Calculations on FeTa$_{5}$ (P4/mmm, No. 123) with BEEF-vdW yield a mean density of states in a window of roughly ±0.2 eV centred on E$_{F}$ of 0.831 states/eV per atom, a spin polarization near E$_{F}$ of 6.23 % and a maximum local spin moment of 0.955 μ_B. With HSE06 hybrid DFT, we obtain for a (001) slab of ordered Zr$_{0.4}$Ti$_{0.6}$C (Immm, No. 71) (7.9 Å thin film) a mean density of states in a window of roughly ±0.2 eV centred on E$_{F}$ of 0.200 states/eV per atom. With HISS, we obtain for CrMnSe$_{4}$ (P2/m, No. 10) a mean density of states in a window of roughly ±0.2 eV centred on E$_{F}$ of 0.217 states/eV per atom, a spin polarization near E$_{F}$ of 51.49 % and a maximum local spin moment of 3.862 μ_B. Calculations on the (11-20) surface of LaZnSi (P63/mmc) (6.3 Å film) with r2SCAN meta-GGA yield a mean density of states in a window of roughly ±0.2 eV centred on E$_{F}$ of 0.570 states/eV per atom. Calculations on a (100) slab of C$_{6}$Mo$_{2}$Ti$_{3}$W (C2/m, No. 12) (9.2 Å thin film) with vdW-DF3-opt2 yield a mean density of states in a window of roughly ±0.2 eV centred on E$_{F}$ of 0.431 states/eV per atom. Calculations on CaLa2Ru (C2/m) with r2SCAN meta-GGA yield a mean density of states in a window of roughly ±0.2 eV centred on E$_{F}$ of 0.731 states/eV per atom. Calculations on a (11$\bar{2}$0) slab of Cu$_{3}$Ir (R$\bar{3}$m, No. 166) (5.2 Å thin film) with DFT-LDA (remark: doubtful) yield a mean density of states in a window of roughly ±0.2 eV centred on E$_{F}$ of 0.837 states/eV per atom. With DFT (PBEsol), we obtain for Cu$_{2}$NiRh (C2/m, No. 12) a mean density of states in a window of roughly ±0.2 eV centred on E$_{F}$ of 1.246 states/eV per atom, a mean carrier speed at the Fermi energy of 2.625 10⁵ m/s, a G$_{VRH}$ of 81.10 GPa, an aggregate Young's modulus Y (VRH) of 215.9 GPa, a ν$_{VRH}$ of 0.331 and a v$_{L}$ (polycrystal) of 5.604 km s⁻¹. Calculations on a (110) slab of AgCuLa$_{2}$ (P4/mmm, No. 123) (13.1 Å thin film) with mBEEF yield a mean density of states in a window of roughly ±0.2 eV centred on E$_{F}$ of 0.899 states/eV per atom. With DFT (PBEsol), we obtain for a (101) slab of Al$_{4}$GePt (P4/mmm, No. 123) (10.3 Å thin film) a mean density of states in a window of roughly ±0.2 eV centred on E$_{F}$ of 0.215 states/eV per atom. With MS-B86bl, we obtain for Mo$_{4}$TaW$_{3}$ (Immm, No. 71) a mean density of states in a window of roughly ±0.2 eV centred on E$_{F}$ of 0.479 states/eV per atom. With HSE06 hybrid DFT, we obtain for ordered Ba$_{0.5}$Sr$_{0.5}$Au$_{2}$ (Immm, No. 71) a mean density of states in a window of roughly ±0.2 eV centred on E$_{F}$ of 0.265 states/eV per atom. With HSE06 hybrid DFT, we obtain for Mn6CN2 (P-31m) a mean density of states in a window of roughly ±0.2 eV centred on E$_{F}$ of 0.341 states/eV per atom, a spin polarization near E$_{F}$ of -40.01 % and a maximum local spin moment of 2.713 μ_B. With DFT (PBEsol), we obtain for a (001) slab of LaPb (I4$_{1}$/amd, No. 141) (5.5 Å thin film) a mean density of states in a window of roughly ±0.2 eV centred on E$_{F}$ of 1.200 states/eV per atom. Calculations on the (110) surface of FeSi (Pm-3m) (13.5 Å film) with DFT (PBEsol) yield a mean density of states in a window of roughly ±0.2 eV centred on E$_{F}$ of 0.397 states/eV per atom. With HSE06 hybrid DFT, we obtain for AsCuZn (P$\bar{3}$m1, No. 164) a mean density of states in a window of roughly ±0.2 eV centred on E$_{F}$ of 0.190 states/eV per atom.